[DFT-r2SCAN] V3PtB4 (Pmmm): first-shell Pt bond distance (max.) = 2.281 Å
[DFT-PBEsol] monoclinic MnPd4Pt (C2/m), +1% biaxial strain in the (001) plane: first-shell Pt bond distance (max.) = 2.771 Å, lattice strain Δd/d0 of the (001) planes = -0.805 %